Computed values

## a-SiO₂ surface at a coverage of 4.1 OH/nm², band of the Si-O stretch of OH bonded to Si (the lower in wavenumber of 2 such; one mode per cell) at the reacting site before the step O-H* + O-SiCl3* → (O)2SiCl2* + HCl (earlier: SiCl4 binds at O-H and loses Cl as HCl), simulation cell of 1.5 nm²
rev-vdW-DF2 results
remark: one small patch, and a learned potential made the glass
⟨d⟩ of the stretching bonds: 1.642 Å